DFT results

- film of Fm-3m NaBr(110) on I4/mmm Na2HgO2(001), lattice match 3: r2SCAN+rVV10 ideal work of separation 0.332 J/m^2, shortest interatomic distance across the interface 2.34 Å, interface dipole 1.32 eV